First-principles data

formula	symmetry	functional	frequency ω of the strongest infrared-active mode [cm^-1]	absolute infrared intensity of the most intense band [km/mol]	total IR intensity [km/mol]	max. polar LO freq. [cm^-1]
Ba5In4Te4S7	Imm2	r2SCAN+rVV10 and r2SCAN	298	706	5503	356